Calculated properties

HSE06 ΔSCF run on SiO2/4H-SiC(11-20) interface, Si atom (bonded to 3 O at 1.62 to 1.64 Å and 1 Si at 2.52 Å; 1.4 Å from the defect's centre; 3.1 Å into the amorphous SiO2 from the interface) at an O vacancy (charge 0; 2.2 Å into the amorphous SiO2 from the interface) in a stack (remark: atoms' shifts narrowly missed their lab check; one small model of the interface; the frozen core made Si's shifts 12% too large in test molecules; includes this model's interface dipole) finished: core-level Si 2p binding-energy shift (relative to the mean line inside the 4H-SiC without the defect) = 1.79 eV
r2SCAN ΔSCF on HSE06 geometries run on SiO2 on Si(001), Si atom (bonded to 1 H at 1.69 Å and 4 Si at 2.34 to 2.54 Å; bonded to the added H; 8.0 Å into the Si from the other interface) at interstitial H (charge -1; 8.9 Å into the Si from the interface) in a stack (remark: atoms' shifts narrowly missed their lab check; one small model of the interface; the frozen core made Si's shifts 12% too large in test molecules) finished: core-level Si 2p binding-energy shift (relative to the same atom without the defect) = -0.49 eV